First-principles data

- amorphous SiO2 with 4.1 OH per nm², band of the Si-O stretch of O bonded to Hf and Si (mixed with the Si-O stretch of OH bonded to Si; antisymmetric Hf-O stretch of O bonded to Hf and Si; the lower in wavenumber of 2 such; one mode per cell) at the reacting site after the step O-H* + O-HfBr3* → (O)2HfBr2* + HBr (earlier: HfBr4 binds at O-H and loses Br as HBr), 1.5 nm² cell: GGA-PBEsol (remark: not checked against measurements; one small patch, and a learned potential made the glass; the product may have lower forms) surface-normal component of the infrared intensity per cell 1.6 km/mol